Calculated properties

According to r2SCAN meta-GGA, an In atom (bonded to 6 O; 3.63 Å from the defect) at interstitial H (charge -1; as H on metal; nearest metals Ga at 1.7 Å, In at 2.3 Å, Ga at 2.9 Å, Ga at 3.2 Å and In at 3.3 Å) in amorphous ternary oxide containing indium and gallium in a mole ratio of 3 to 1 (remark: not checked against measurements; a learned potential made the glass; usually not the lowest form at this charge; without the cell's charged background, about 0.2 eV higher per unit of positive charge; with the core hole its sign may differ) has an initial-state In 1s binding-energy shift (relative to its element's mean in the defect-free film) of -0.21 eV and an initial-state In 1s binding-energy shift (relative to the same atom without the defect) of -0.13 eV.
At the HSE06 hybrid DFT level, the point defect Au_{Ga} in CuAu-I ordered GaInAs2 (chemically ordered alloy, most stable configuration at every charge state) (remark: the spin is unsure; not checked against measurements) shows a transition level above the valence band top at a hydrostatic volume change of -1.5% (0/-1) of 0.333 eV, a transition level above the valence band top at a hydrostatic volume change of +1.5% (0/-1) of 0.316 eV, a transition level above the valence band top at -2% biaxial strain in the (001) plane (0/-1) of 0.155 eV, a transition level above the valence band top at +2% biaxial strain in the (001) plane (0/-1) of 0.428 eV, a transition level above the valence band top at -1% strain under uniaxial stress along [100] of the tetragonal cell (0/-1) of 0.246 eV and a transition level above the valence band top at +1% strain under uniaxial stress along [100] of the tetragonal cell (0/-1) of 0.325 eV.
According to PBEsol on HSE06 geometries, the Li_{Ga}–Sn_{Ga} pair in beta-gallia (charge +1, spin 1, on the Ga site with 4 O at a mean 1.84 Å and the Ga site with 6 O at a mean 2.00 Å, about Cs symmetry, nucleus: Ga with 4 O at 1.81 to 1.89 Å, 1.89 Å from the atom with the most spin, mean of 2 alike) has a net spin on the atom (in its Voronoi cell) of -0.004 electrons.
According to HSE06 hybrid DFT, the point defect Ca_{Al} in zinc blende aluminium antimonide (chemical potentials referenced to the elemental phases) (remark: not checked against measurements) has a formation energy with Fermi level in mid gap of 0.15 eV, a most stable charge with Fermi level in mid gap of -1 e, a formation energy with Fermi level at valence band top (charge 0) of 0.90 eV and a formation energy with Fermi level at valence band top (charge -1) of 1.03 eV.